Crystal, Symmetry, System, experiment, Theory, Remark, Result
IrRe3, I4/mmm, under biaxial strain of -2% in the (001) plane, -, DFT-r2SCAN, -, volume per atom 14.2 A^3/atom
TlBPAs, R3m, under biaxial strain of -3% in the (11-20) plane, -, PET-OMAD-S (machine-learned potential), -, E(ε) − E(0) 16.41 meV atom⁻¹; ⟨σ∥⟩ (tension positive) -4.471 GPa
Bi4Ni3, C2/m, -, -, SevenNet-l3i5 (machine-learned potential), -, volume per atom 21.2 A^3/atom
delafossite CuScO2, R-3m, -, -, DFT-PBEsol, -, modulus of rigidity (Hill average) 47.15 GPa; Young's modulus (Voigt–Reuss–Hill average) 128.0 GPa; elastic stiffness constant C11 218.3 GPa; elastic stiffness constant C12 72.17 GPa; elastic stiffness constant C13 109.0 GPa
Mn4MgO8, R-3m, -, -, MS2, doubtful: it includes the strain energy of another functional's geometry, formation energy -2.12 eV/atom
ScCd4, I4/m, -, -, MACE-MPA-0 (machine-learned potential), -, volume per atom 22.0 A^3/atom
Bi2Se2Te, -, "free-standing 2D crystal, in-plane εxx = εyy = -1.6%", -, RPBE+D3, -, conduction band minimum below the vacuum level 4.50 eV
SnTiSrBaO6, Pmmm, under 2.5 GPa pressure, -, DFT-PBE, -, maximum distance from O to its first-shell neighbors 2.072 Å; volume change -1.579 %
MoWSe3Te, P3m1, -, -, rev-vdW-DF2, -, lattice parameter along the a axis 3.358 Å; unit-cell edge length c 13.33 Å; density ρ 8.215 g/cm^3; nearest-neighbor distance averaged over all atoms 2.578 Å
SnSiS4, P-4m2, -, -, r2SCAN+rVV10, -, directionally averaged hole effective mass (harmonic mean) 1.053 m_e; modulus of rigidity (Hill average) 17.90 GPa; Young's modulus (Voigt–Reuss–Hill average) 45.37 GPa; elastic stiffness constant C11 142.9 GPa; elastic stiffness constant C12 -2.35 GPa
ordered Cd0.6Mg0.4S, R3m, -, -, DFT-PBE, -, calculated E_gap 1.58 eV
HfNbN2, P-6m2, -, -, DFT-PBEsol, without LO-TO splitting, highest-frequency Γ mode without LO–TO splitting 612 cm-1
NbKS3, R3m, -, -, HSE06@PBE, -, calculated direct band gap 2.532 eV
TaNb2Ni3, Pmma, -, -, DFT-PBE, -, net spin moment 0.00 μB/atom
Mg4GeSiO8, P3m1, -, -, DFT-PBEsol, -, calculated direct band gap 3.908 eV
TiO2, P6222, -, TiO2 (phase not stated): density = 4.23 g/cm³ (fully dense), DFT-r2SCAN, -, density ρ 2.234 g/cm^3; nearest-neighbor distance averaged over all atoms 1.812 Å; lattice parameter along the a axis 5.720 Å; unit-cell edge length c 6.286 Å; mean bond length between the Ti site and its 4 nearest neighbours 1.812 Å